Simulation summary

N1 Zr1 (Fm-3m, no. 225), shear plane (001), shear direction [100], remaining stresses zero | RPBE | Cauchy shear stress at 1.4% shear strain 1.62 GPa | Cauchy shear stress at 3.5% shear strain 4.04 GPa | Cauchy shear stress at 7% shear strain 8.23 GPa | Cauchy shear stress at 10.5% shear strain 12.6 GPa | Cauchy shear stress at 14% shear strain 17.1 GPa | Cauchy shear stress at 17.5% shear strain 21.3 GPa
a-In–Ga–Zn–O with cation ratio In:Ga:Zn = 1:4:1, Ga atom (bonded to 4 O at 1.83 to 1.89 Å) (the lower in coupling of 2 such), quenched sample no. 4, free of defects | LAK on r²SCAN geometries (remark: such values missed their lab check; a learned potential made the glass) | C_Q(⁷¹Ga) 12.0 MHz
Mo1 P1 (10-10) surface (P-6m2, no. 187), WC-type structure, 16.8 Å slab, relaxed in the 1×1 cell, cut between atomic planes 1.87 Å apart, with P outermost on one side and Mo on the other, on the side cut with Mo outermost, for the outermost P atom | r²SCAN (remark: r2SCAN probably overstates the clean faces' magnetism) | vertical shift from the bulk lattice site (positive towards the vacuum) 0.87 Å | in-plane displacement from the bulk position 1.59 Å | Bader effective charge Q -0.71 e | minimum P-Mo distance 2.447 Å | on-site magnetic moment m 0.01 Bohr magnetons
ordered Ga0.125Al0.875N (Cm, no. 8), Nb at the Al position (Nb_Al), ordered alloy, Wyckoff position 4b coordinated by 4 N atoms at 1.89 Å on average, using elemental reservoirs | rev-vdW-DF2 with HSE06 band edges (remark: not checked against measurements) | E_form (E_F at midgap) 3.06 eV | equilibrium charge state for a mid-gap Fermi level 2 e
Zr (P6_3/mmc, no. 194), vanadium on a lattice site | r²SCAN (remark: not checked against measurements) | solution energy of V relative to bulk V 0.80 eV
diamond cubic Si (Fd-3m), Bi on Si's site next to Te on Si's site, charge 0, spin 1/2, about C3v symmetry, nucleus: Te with 3 Si at 2.57 to 2.58 Å and 1 Bi at 3.21 Å, part of the defect, 2.57 Å from the atom with the most spin | PBEsol on HSE06 geometries (remark: probably depends on the cell's size) | site spin magnetisation (Voronoi-cell integration) 0.031 electrons
H/Ge(001)-(2×1), H-covered everywhere but the reaction site, reaction CH3* + H* → CH4(g) (recombinative desorption) at facing atoms of two dimer rows (Ge-CH3 and Ge-H), slab model with a 2.56 nm² lateral cell | RPBE//r²SCAN+rVV10 (remark: not checked against measurements) | ΔE to the non-interacting products (reaction energy) 0.84 eV | ΔE_rxn (adsorbed products, before desorption) 0.97 eV | desorption energy of the gaseous product -0.12 eV
4H-SiC (P6_3mc, no. 186), Be at the C position (Be_C), 4H polytype, charge +3, spin 1/2, on the quasi-cubic site of C, about C1 symmetry, nucleus: C with 4 Si at 1.85 to 1.89 Å, 1.85 Å from the atom with the most spin | r²SCAN on HSE06 geometries | site spin magnetisation (Voronoi-cell integration) 0.041 electrons
a-In–Ga–Zn–O with cation ratio In:Ga:Zn = 2:1:2, O atom (bonded to 3 In and 1 Zn; 2.62 Å from the defect) at an O vacancy holding one H (charge -1; as H on metal; the missing O was bonded to 3 In and 1 Zn; nearest metals In at 1.8 Å, In at 2.2 Å, Zn at 2.2 Å, In at 2.3 Å and Zn at 3.7 Å) | r²SCAN (remark: not checked against measurements; a learned potential made the glass; it may ionize in a larger cell; metals trap two of the electrons, and in HSE06 such forms are almost never as stable as charge +1; without the cell's charged background, about 0.2 eV higher per unit of positive charge; with the core hole its sign may differ) | initial-state chemical shift of the O 1s binding energy from its mean in the defect-free film -0.27 eV | O 1s binding energy shift without final-state effects, relative to the same atom in the absence of the defect 0.08 eV
monoclinic HfO2 (P2_1/c, no. 14), Cu–Si complex (Cu_i–Si_Hf), charge +2, spin 1/2, about C1 symmetry, nucleus: O with 1 Cu at 1.95 Å and 3 Hf at 2.13 to 2.27 Å, 1.95 Å from the atom with the most spin | r²SCAN on HSE06 geometries | electric quadrupole interaction constant eQV_zz/h of O-17 -3.50 MHz | site spin magnetisation (Voronoi-cell integration) 0.093 electrons
HfZrO4 (Pc), N on O's site next to Sr on Hf's site, polar orthorhombic phase, Hf and Zr in alternate (001) planes, charge +2, spin 1/2, on the O site with 2 Hf and 1 Zr at a mean 2.11 Å, about C1 symmetry, nucleus: Zr with 7 O at 2.05 to 2.44 Å, 3.3 Å from the atom with the most spin | DD-PBE0 on HSE06 geometries (remark: the isotropic part lacks core polarization) | axial hyperfine parameter b of ⁹¹Zr (defined by A∥ = a + 2b) -2.11 MHz
As_Ga close to the Al2O3–GaAs(001) interface, GaAs As-terminated, 5.2 Å deep in GaAs at the lower interface 2, As-terminated GaAs(001)/Al2O3, 4 As neighbours | HSE (remark: one site in one model) | M_tot (spin) for charge state +2 0.00 Bohr magnetons | shortest bond distance from the As atom, to a neighboring As, charge state +2 2.475 Å | IAO partial charge on As (charge state +2) 0.30 e
amorphous oxide of Ga and Zn in the atomic ratio 1:1, Ga atom (bonded to 4 O at 1.86 to 1.91 Å), quenched sample no. 3, free of defects | r²SCAN with semicore states (remark: such values missed their lab check; a learned potential made the glass; the sign means little, as η is near 1) | C_Q(⁷¹Ga) -22.3 MHz
Si(CH3)3(N(C(CH3)(NCH3))(CH3))* → Si(CH3)2(N(C(CH3)(NCH3))(CH3))* + CH3* on Co(0001) | RPBE//rev-vdW-DF2 | apparent activation barrier, referenced to the gas-phase reactant 2.28 eV
Ru (P6_3/mmc, no. 194), ordered alloy with Co substituting for 1 of 16 Ru atoms, neutral Ru15Co supercell, space group P-6m2, uniaxial tension along [0001], all other stress components relaxed | r²SCAN | elastic strain energy per atom under a tensile strain of 10% 181.7 meV per atom | elastic strain energy per atom under a tensile strain of 12.5% 251.2 meV per atom
Mg1 O1 (Fm-3m, no. 225), N–B complex (N_O–B_Mg), charge -2, C4v symmetry, local vibrational mode: the only one, mainly a stretch of B-N | RPBE at r²SCAN's lattice (remark: its lab check passed, but had no case like this) | harmonic frequency 1340 cm⁻¹